Q: What does r2SCAN give for TiCoAs [No. 62]?
A: The calculated band gap is 0.00 eV.